The (100) facet of Ba5Sr4 [I4/mmm, #139] (21.5 Å slab) was studied in vdW-DF-cx (remark: doubtful: it includes the strain energy of another functional's geometry), where its E_surf equals 0.7 J m⁻².